Calculated properties

Compound & Symmetry & Functional & Result \\
\hline
Zn2FeSbO6 & P2_1/m, #11 & r2SCAN+U & electron DOS effective mass 0.33 m₀; Nc at 300 K 4.7e+18 cm^-3; energy separation to the next conduction band of the same spin 0.20 eV; hole effective mass 3.9 m₀; effective hole mass for density of states calculations 7.9 m₀; effective density of states at the valence band edge at 300 K 5.6e+20 cm^-3 \\
K2AgAlH6 & I4/mmm & r²SCAN & electron DOS effective mass 1.9 m₀; Nc at 300 K 6.7e+19 cm^-3; energy separation to the next conduction band 2.93 eV; hole effective mass 0.41 m₀; effective hole mass for density of states calculations 0.84 m₀; effective density of states at the valence band edge at 300 K 1.9e+19 cm^-3 \\
orthorhombic BaTiO3 & - & r²SCAN & electron DOS effective mass 1.0 m₀; Nc at 300 K 2.6e+19 cm^-3; energy separation to the next conduction band 0.12 eV; hole effective mass 1.8 m₀; effective hole mass for density of states calculations 4.3 m₀; effective density of states at the valence band edge at 300 K 2.2e+20 cm^-3 \\
strontium thorium zirconium nitride Sr4Th3ZrN8 & R-3m, #166 & r²SCAN & electron DOS effective mass 0.76 m₀; Nc at 300 K 1.7e+19 cm^-3; energy separation to the next conduction band 0.00 eV; hole effective mass 0.70 m₀; effective hole mass for density of states calculations 1.3 m₀; effective density of states at the valence band edge at 300 K 3.6e+19 cm^-3 \\
C22H20N6NiS4 & P-1 & r2SCAN+rVV10 & electron DOS effective mass 4.9 m₀; Nc at 300 K 2.7e+20 cm^-3; energy separation to the next conduction band 0.05 eV; hole effective mass 23 m₀; effective hole mass for density of states calculations 9.4 m₀; effective density of states at the valence band edge at 300 K 7.2e+20 cm^-3 \\
zinc blende BeSe & F-43m, #216 & r²SCAN & electron DOS effective mass 0.82 m₀; Nc at 300 K 1.9e+19 cm^-3; energy separation to the next conduction band 1.54 eV; hole effective mass 0.56 m₀; effective hole mass for density of states calculations 1.9 m₀; effective density of states at the valence band edge at 300 K 6.5e+19 cm^-3 \\
zinc molybdenum oxide ZnMoO4 & P-1, #2 & r²SCAN & electron DOS effective mass 4.8 m₀; Nc at 300 K 2.6e+20 cm^-3; energy separation to the next conduction band 0.02 eV; hole effective mass 14 m₀; effective hole mass for density of states calculations 11 m₀; effective density of states at the valence band edge at 300 K 9e+20 cm^-3 \\
sodium chromium uranium selenide Na2Cr2USe6 & C2/m, #12 & r²SCAN & electron DOS effective mass 1.3 m₀; Nc at 300 K 3.9e+19 cm^-3; energy separation to the next conduction band of the same spin 0.49 eV; energy separation to the opposite-spin conduction band minimum 1.14 eV; hole effective mass 3.2 m₀; effective hole mass for density of states calculations 2.6 m₀ \\
Ba5Ga4Te4S7 & Imm2, #44 & r2SCAN+rVV10 & electron DOS effective mass 0.37 m₀; Nc at 300 K 5.6e+18 cm^-3; energy separation to the next conduction band 0.16 eV; hole effective mass 1.2 m₀; effective hole mass for density of states calculations 1.6 m₀; effective density of states at the valence band edge at 300 K 5e+19 cm^-3 \\
Cs2UI5Br & Cm, #8 & r2SCAN+U & electron DOS effective mass 14 m₀; Nc at 300 K 1.4e+21 cm^-3; energy separation to the next conduction band of the same spin 0.00 eV; hole effective mass 4.4 m₀; effective hole mass for density of states calculations 6.4 m₀; effective density of states at the valence band edge at 300 K 4.1e+20 cm^-3 \\
LiGeTaO5 & C2/c & r²SCAN & electron DOS effective mass 2.3 m₀; Nc at 300 K 8.8e+19 cm^-3; energy separation to the next conduction band 0.15 eV; hole effective mass 3.5 m₀; effective hole mass for density of states calculations 8.1 m₀; effective density of states at the valence band edge at 300 K 5.8e+20 cm^-3 \\
rubidium thallium indium bromide RbTlIn2Br8 & I-4, #82 & r2SCAN+rVV10 & electron DOS effective mass 2.4 m₀; Nc at 300 K 9.4e+19 cm^-3; energy separation to the next conduction band 0.42 eV; hole effective mass 4.4 m₀; effective hole mass for density of states calculations 6.9 m₀; effective density of states at the valence band edge at 300 K 4.5e+20 cm^-3 \\
potassium americium fluoride K2AmF6 & Immm, #71 & r²SCAN & electron DOS effective mass 23 m₀; Nc at 300 K 2.7e+21 cm^-3; energy separation to the next conduction band of the same spin 0.44 eV; effective hole mass for density of states calculations 31 m₀; effective density of states at the valence band edge at 300 K 4.3e+21 cm^-3; ΔE to next VB (same spin) 0.00 eV \\
ordered ZrI1.5Cl1.5 & Amm2, #38 & r2SCAN+rVV10 & electron DOS effective mass 2.9 m₀; Nc at 300 K 1.2e+20 cm^-3; energy separation to the next conduction band 0.23 eV; hole effective mass 0.33 m₀; effective hole mass for density of states calculations 3.0 m₀; effective density of states at the valence band edge at 300 K 1.3e+20 cm^-3 \\
K2RuONI5 & Pnma, #62 & r2SCAN+rVV10 & electron DOS effective mass 1.4 m₀; Nc at 300 K 4e+19 cm^-3; energy separation to the next conduction band 0.08 eV; hole effective mass 1.4 m₀; effective hole mass for density of states calculations 3.2 m₀; effective density of states at the valence band edge at 300 K 1.4e+20 cm^-3 \\
lanthanum holmium sulfide LaHo3S6 & P2_1/m, #11 & r²SCAN & electron DOS effective mass 0.79 m₀; Nc at 300 K 1.8e+19 cm^-3; energy separation to the next conduction band 0.62 eV; hole effective mass 0.68 m₀; effective hole mass for density of states calculations 0.84 m₀; effective density of states at the valence band edge at 300 K 1.9e+19 cm^-3 \\
thallium lead chromium chloride Tl2PbCrCl6 & P-1, #2 & r2SCAN+U+rVV10 & electron DOS effective mass 5.5 m₀; Nc at 300 K 3.3e+20 cm^-3; energy separation to the next conduction band of the same spin 0.87 eV; hole effective mass 4.1 m₀; effective hole mass for density of states calculations 3.9 m₀; effective density of states at the valence band edge at 300 K 1.9e+20 cm^-3 \\
PbAlO(AsO4) & C2/c & r²SCAN & electron DOS effective mass 2.8 m₀; Nc at 300 K 1.2e+20 cm^-3; energy separation to the next conduction band 0.44 eV; hole effective mass 1.4 m₀; effective hole mass for density of states calculations 1.7 m₀; effective density of states at the valence band edge at 300 K 5.7e+19 cm^-3 \\
strontium platinum bromide Sr2PtBr8 & C2/m, #12 & r2SCAN+rVV10 & electron DOS effective mass 2.1 m₀; Nc at 300 K 7.7e+19 cm^-3; energy separation to the next conduction band 0.53 eV; hole effective mass 1.8 m₀; effective hole mass for density of states calculations 3.3 m₀; effective density of states at the valence band edge at 300 K 1.5e+20 cm^-3 \\
MnTiGeO6 & P42nm & r2SCAN+U & electron DOS effective mass 0.47 m₀; Nc at 300 K 8.1e+18 cm^-3; energy separation to the next conduction band of the same spin 0.34 eV; energy separation to the opposite-spin conduction band minimum 0.84 eV; hole effective mass 1.7 m₀; effective hole mass for density of states calculations 1.1 m₀ \\
scandium titanium oxide Sc4Ti3O12 & P-1, #2 & r²SCAN & electron DOS effective mass 7.3 m₀; Nc at 300 K 5e+20 cm^-3; energy separation to the next conduction band 0.03 eV; hole effective mass 5.0 m₀; effective hole mass for density of states calculations 8.8 m₀; effective density of states at the valence band edge at 300 K 6.5e+20 cm^-3 \\
MgNi2O4 & Cm & r2SCAN+U & electron DOS effective mass 1.0 m₀; Nc at 300 K 2.5e+19 cm^-3; energy separation to the next conduction band of the same spin 0.31 eV; energy separation to the opposite-spin conduction band minimum 0.32 eV; hole effective mass 1.7 m₀; effective hole mass for density of states calculations 1.2 m₀ \\
W3Se2S4 & P3m1, #156 & r2SCAN+rVV10 & electron DOS effective mass 1.7 m₀; Nc at 300 K 5.6e+19 cm^-3; energy separation to the next conduction band 0.01 eV; hole effective mass 0.82 m₀; effective hole mass for density of states calculations 1.3 m₀; effective density of states at the valence band edge at 300 K 3.6e+19 cm^-3 \\
sodium silver cadmium chloride Na3Ag3CdCl8 & R-3m, #166 & r²SCAN & electron DOS effective mass 0.39 m₀; Nc at 300 K 6.2e+18 cm^-3; energy separation to the next conduction band 1.15 eV; hole effective mass 4.2 m₀; effective hole mass for density of states calculations 9.7 m₀; effective density of states at the valence band edge at 300 K 7.6e+20 cm^-3 \\
calcium magnesium silicide CaMgSi & P4/nmm, #129 & r²SCAN & electron DOS effective mass 0.43 m₀; Nc at 300 K 7.1e+18 cm^-3; energy separation to the next conduction band 0.14 eV; hole effective mass 0.35 m₀; effective hole mass for density of states calculations 1.9 m₀; effective density of states at the valence band edge at 300 K 6.7e+19 cm^-3 \\
KSbO(OH)4 & P-1, #2 & r²SCAN & electron DOS effective mass 0.48 m₀; Nc at 300 K 8.4e+18 cm^-3; energy separation to the next conduction band 2.21 eV; hole effective mass 5.6 m₀; effective hole mass for density of states calculations 9.6 m₀; effective density of states at the valence band edge at 300 K 7.5e+20 cm^-3 \\
C4H11Br2N & Pnma, #62 & r2SCAN+rVV10 & electron DOS effective mass 4.5 m₀; Nc at 300 K 2.4e+20 cm^-3; energy separation to the next conduction band 0.00 eV; hole effective mass 10 m₀; effective hole mass for density of states calculations 9.5 m₀; effective density of states at the valence band edge at 300 K 7.4e+20 cm^-3 \\
rubidium potassium rhenium oxide RbKRe2O8 & C2/m, #12 & r²SCAN & electron DOS effective mass 11 m₀; Nc at 300 K 9.4e+20 cm^-3; energy separation to the next conduction band 0.00 eV; hole effective mass 5.6 m₀; effective hole mass for density of states calculations 9.4 m₀; effective density of states at the valence band edge at 300 K 7.2e+20 cm^-3 \\
cesium actinium selenide CsAcSe2 & R-3m, #166 & r2SCAN+rVV10 & electron DOS effective mass 1.3 m₀; Nc at 300 K 3.5e+19 cm^-3; energy separation to the next conduction band 2.17 eV; hole effective mass 1.5 m₀; effective hole mass for density of states calculations 3.7 m₀; effective density of states at the valence band edge at 300 K 1.8e+20 cm^-3 \\
magnesium titanium oxide MgTi23O40 & Cm, #8 & r2SCAN+U & electron DOS effective mass 14 m₀; Nc at 300 K 1.3e+21 cm^-3; energy separation to the next conduction band of the same spin 0.00 eV; effective hole mass for density of states calculations 12 m₀; effective density of states at the valence band edge at 300 K 1.1e+21 cm^-3; ΔE to next VB (same spin) 0.00 eV \\
BaCrCl4 & C2/m & r2SCAN+U+rVV10 & electron DOS effective mass 11 m₀; Nc at 300 K 8.9e+20 cm^-3; energy separation to the next conduction band of the same spin 1.68 eV; hole effective mass 23 m₀; effective hole mass for density of states calculations 14 m₀; effective density of states at the valence band edge at 300 K 1.3e+21 cm^-3 \\
NbOBr2Cl & C2 & r2SCAN+rVV10 & electron DOS effective mass 7.1 m₀; Nc at 300 K 4.8e+20 cm^-3; energy separation to the next conduction band 0.10 eV; hole effective mass 2.3 m₀; effective hole mass for density of states calculations 3.2 m₀; effective density of states at the valence band edge at 300 K 1.4e+20 cm^-3 \\